Calculated properties

Calculations on w-ZnO:Cd with Cd at 8.33% of cation sites ((0001) thin film under 0% biaxial strain, one quasirandom Zn44Cd4O48 supercell, monodomain state) with r2SCAN+rVV10 (remark: this method missed its lab check) yield a d33,f along the film normal of 6.55 pm/V.
Calculations on Pca2₁ HfO2 with 12.5% Y on cation sites, compensated by vacancies on 3.12% of O sites (single-domain (001) epitaxial film at +2% in-plane biaxial strain, single Hf28Y4O62 SQS, 1 ∥ long axis, 3 ∥ polarization defined relative to the fluorite phase) with r2SCAN+rVV10 (remark: not checked against measurements) yield a d33,f along the film normal of -5.68 pm/V.